When the elementary step CHCHCCH2O* + O* → CHCHCCHO* + OH* on Ru(10-15) is calculated with harmonic transition-state theory on rev-vdW-DF2 (remark: this method missed its lab check on barriers), the 200 °C forward rate constant per site at unit coverages, log10(k/s⁻¹) is -2.6, the 300 °C forward rate constant per site at unit coverages, log10(k/s⁻¹) is 0.2, the 400 °C forward rate constant per site at unit coverages, log10(k/s⁻¹) is 2.2 and the lg(k_rev/s⁻¹) at 300 °C, site-normalised, unit coverages is -0.8.

When thermal Ir ALD (substrate: Ir(111), pulse order: Ir(C2H4)2(acac), CH3CH2I, H2) (doses: 10 Pa for 2 s then 100 Pa for 10 s then 100 Pa for 10 s, with 5 s purges, acac: acetylacetonate) is calculated with a mean-field microkinetic model on rev-vdW-DF2 (worse than guessing on published processes) (remark: this model missed its lab check; the model has no sink for the precursor's carbon, so any that stays limits growth; by-products leave only because the model's crowding weakens their binding; unlimited, CVD-like growth from an endless supply of gas, with solid C favoured), the net Ir gain per ALD cycle at a substrate temperature of 400 °C is 1.5 atoms/nm².

When a regular Si-Si bond near the Si(001)/SiO2 interface (nitrided SiO2) (1.2 Å into the Si from interface 1, at a site bonded to 1 N + 3 Si, Fermi level at the VBM of Si) is calculated with HSE06 (remark: one site in one model; not checked against measurements), the formation energy for charge 0 with the neutral as-built site as zero is 0.00 eV.

When (ethylcyclopentadienyl)(pyrrolyl)ruthenium adsorbed on a full inhibitor layer of bis(dimethylamino)dimethylsilane (bound by SiMe2(NMe2)2 + H* → SiC4H12N* + C2H7N; 2.1 per nm²) on amorphous SiO2 with 4.1 OH/nm² (surface cell area 1.45 nm²) is calculated with transition-state theory on r2SCAN+rVV10 (remark: not checked against measurements; one patch of a glass that a learned potential made; the slab has a lower form; with estimated vibrations), the Arrhenius activation energy of molecular desorption at 250 °C is 0.56 eV, the log10(A_des / s⁻¹) for molecular desorption at 250 °C is 18.0, the log10 of the molecular desorption rate constant in s⁻¹ at 150 °C is 11.2 and the log10 of the molecular desorption rate constant in s⁻¹ at 250 °C is 12.5.

We ran RPBE on rescaled rev-vdW-DF2 geometries on one P atom filling a single Si vacancy 1.6 Å beneath the Ni/Si-terminated (010) facet of NiSi (crystal axes b, a, c in order of increasing length) (remark: the same calculation in rev-vdW-DF2 missed its lab check on pure metals) and found that its formation energy of substitutional P at the Si site relative to PH3(g) − 3/2 H2(g) and Si(s) is 0.19 eV and its segregation energy relative to the equivalent site 5.0 Å below the surface (negative if this site is favored) is -0.11 eV.

When an O atom (of a hydroxyl; neighbours Ga at 1.85 Å (which has 4 O), Zn at 1.99 Å (4 O); H at 0.975 Å; 0.98 Å from the defect) at an O vacancy holding two H (charge +2; as one H on metal and a hydroxyl; the missing O was bonded to 1 In, 1 Ga and 2 Zn; nearest metals Ga at 1.8 Å, In at 2.1 Å, Zn at 2.4 Å, Zn at 2.5 Å and In at 3.5 Å) in amorphous InGaZnO4 (cooled at 270 K/ps) is calculated with HSE06 on r2SCAN geometries (remark: such values missed their lab check; a learned potential made the glass), the ¹⁷O QCC (C_Q) is -6.22 MHz and the η (EFG) is 0.52.

We ran rev-vdW-DF2 on the loss of one H atom from adsorbed H2O to the Mo(110) surface, leaving OH* and H*, at a CH2CHCH2 precoverage of 2.7 per nm² (supercell area of 1.12 nm²) (remark: this method missed its lab check on clean surfaces' barriers; any barrier to entering the layer is left out) and found that its apparent activation energy relative to the gas-phase reactant is -0.21 eV.

We ran r2SCAN+rVV10 on the reaction [C4H9S]* + Hf(OtBu)4 → OtBu* + [C4H9S]Hf(OtBu)3 (Hf(OtBu)4 = tetrakis(tert-butoxo)hafnium) at a full inhibitor layer of butanethiol (bound by BuSH + OH* → C4H9S* + H2O; 3.3 per nm²) on amorphous HfO2 with 6.7 OH/nm² (surface cell area 1.19 nm²) (remark: not checked against measurements; from a constrained structure, not a true saddle; one patch of a glass that a learned potential made) and found that its ΔE_TS (vs. separated reactants) is 0.80 eV.

When wurtzite Al0.75Sc0.25N with 8.33% Ga on the cation sublattice ((0001) film, -1% epitaxial strain, one Al32Sc12Ga4N48 SQS supercell) is calculated with r2SCAN+rVV10 (remark: not checked against measurements), the clamped static relative permittivity perpendicular to the c axis is 9.07 and the static dielectric constant parallel to c at constant strain, ε_∥^S is 11.44.

We ran rev-vdW-DF2 on single Sn atom on freestanding monolayer 1H-TaS2 with an O_S substitutional defect in the upper face (adsorption site on approach from below) (remark: the same calculation in r2SCAN+rVV10 missed its lab check) and found that its z − z_mid, with z_mid the mid-plane of the sheet is -3.31 Å.

When the gas-phase dissociative electron attachment e⁻ + Al(C5Me5)Me2 → Al(C5Me5)Me⁻ (rearranged) + CH3 is calculated with ωB97M-V//ωB97X-D3(BJ) (remark: not checked against measurements), the E_th (thermochemical, 0 K) is 2.47 eV.

We ran r2SCAN ΔSCF on r2SCAN+rVV10 geometries on a Cl atom (bonded to Zr; one of 2 alike) of intact adsorbed ZrCl4 on unpassivated silicon (100) in the p(2×2) tilted-dimer structure (areal coverage of 0.85 per square nanometer) (remark: its lab check passed, but had no case like this; partly dissociated, with a bond stretched by over 18%; at best metastable, as a reacted form is lower) and found that its Cl 2p3/2 core-electron binding energy (CEBE) from the adsorbate-free substrate's vacuum level on a scale anchored to one measured line is 203.14 eV.

We ran scalar-relativistic LDA on the V + I system (two neutral atoms in free space) (b = 0 trajectory on the lowest electronic state found, as a function of relative translational energy) (remark: not checked against measurements) and found that its apsis of the collision at 1000 eV is 0.613 Å and its apsis of the collision at 3000 eV is 0.4323 Å.

When a single silver atom substituted into the tantalum lattice 2.2 Å beneath the (110) face is calculated with rev-vdW-DF2 (remark: this method missed its lab check on pure metals), the energy to replace one tantalum atom with silver using the elemental solids as reservoirs is 1.20 eV and the segregation energy relative to the equivalent site 4.6 Å below the surface (negative if this site is favored) is 0.54 eV.

We ran RPBE//rev-vdW-DF2 on a (111) slab of RuAl (space group Pm-3m, cubic) (outer planes as cut: Al/Ru/Al/Ru at depths of 0.0/0.9/1.7/2.6 Å) (remark: not checked against measurements) and found that its workfunction is 4.40 eV.

When the Br + Cs system (two neutral atoms in free space) (lowest electronic state found, relative to the separated-atom limit) is calculated with scalar-relativistic Hartree-Fock (remark: not checked against measurements), the pair interaction energy at an interatomic distance of 0.3 Å is 11157.4 eV, the pair interaction energy at an interatomic distance of 0.35 Å is 7620.8 eV, the pair interaction energy at an interatomic distance of 0.4 Å is 5256.4 eV, the pair interaction energy at an interatomic distance of 0.45 Å is 3729.1 eV, the pair interaction energy at an interatomic distance of 0.5 Å is 2742.3 eV and the pair interaction energy at an interatomic distance of 0.6 Å is 1594.4 eV.